Simulation summary

WC (P-6m2), WC prototype, isotropic in-plane tensile strain in (10-10), out-of-plane dimension relaxed by RPBE (remark: not checked against measurements; in r2SCAN an instability sets in before the peak) → ideal biaxial strength (first peak of the true stress) 63.2 GPa, engineering biaxial strain at the peak stress 16 %
NbN (Fm-3m), stretched equally in all directions within (111), thickness unconstrained by r2SCAN meta-GGA (remark: not checked against measurements; in r2SCAN the structure is unstable, or nearly so, even before it's strained; earlier instabilities weren't tested) → ideal biaxial strength (first peak of the true stress) 35.1 GPa, engineering biaxial strain at the peak stress 12.9 %, ratio of the ideal strength to the biaxial modulus 0.113